DFT results

ordered In$_{0.5}$Ga$_{0.5}$Se$_{0.75}$Te$_{0.25}$ in P3m1 was studied in PBE+D3(BJ), where its volume equals 28 Å³ per atom.
Within LDA, In$_{2}$Ga$_{5}$P$_{2}$Sb$_{5}$ in Cm (remark: doubtful: it includes the strain energy of another functional's geometry) is found to have an energy of formation of -0.1 eV per atom.